Computed values

Q: What does PBEsol give for BaNiGe(001) surface (Cmce) (7.7 Å thick film)?
A: The near-Fermi-level density of states (DOS, window half-width ≈ 0.2 eV) is 0.869 states/eV per atom.

Q: What does HSE06 give for a neutral Al_Ti center in Ti₂MnPt₂PdAl₂ (P4̄m2) (pure-element reservoirs, 32-atom supercell) (remark: doubtful: it includes the strain energy of another functional's geometry)?
A: The ΔE_f is 0.19 eV.

Q: What does LDA give for the (010) surface of RbCdGeAs2 (P-1) (15.6 Å film)?
A: The E_vac − E_VBM is 3.93 eV.

Q: What does r2SCAN+D3(BJ) give for B2 PdCu (remark: doubtful: the average over energy may be far from the value at the Fermi level itself, and can even change the other way)?
A: The near-Fermi-level density of states (DOS, window half-width ≈ 0.4 eV) is 1.014 states/eV per atom.